DFT results

r²SCAN run on LiSc15C8 (P3m1) finished: bulk modulus = 73 GPa
r²SCAN run on monoclinic SnCaO3 (No. 12), (10-1)-oriented surface finished: specific surface energy = 0.70 J/m²
r²SCAN run on Nb4ZnSi (P4/mcc), (221) surface finished: specific surface energy = 2.51 J/m²
evGW0 from r²SCAN run on orthorhombic CaN6 (No. 70) finished: lowest direct quasiparticle bandgap at the evGW₀ level = 7.09 eV
r²SCAN run on Heusler AlAu2Sc finished: average volume per atom = 17.5 Å^3/atom
r²SCAN run on orthorhombic Ga3Sr2Ge (No. 69) finished: mean energy for a set of vacant lattice sites = 1.83 eV
r²SCAN run on orthorhombic NiLuO3, (11-3)-oriented surface finished: specific surface energy = 1.53 J/m²
r²SCAN run on β-LuBO3 finished: bulk modulus = 160 GPa
r²SCAN run on monoclinic Bi2Pd3Sr (No. 12) finished: modulus of rigidity (G) = 19 GPa, E = 51 GPa
PET-MAD run on orthorhombic Al6Co5Mn (No. 65), (100)-oriented surface finished: non-dissociative NH3 adsorption energy for structures optimised and evaluated with a machine-learning interatomic potential = -1.25 eV
r²SCAN run on rhombohedral ScNi2SbO6 (No. 146) finished: average volume per atom = 10.8 Å^3/atom
r²SCAN run on melilite-type Be2La2GeO7, (111)-oriented surface finished: specific surface energy = 1.18 J/m²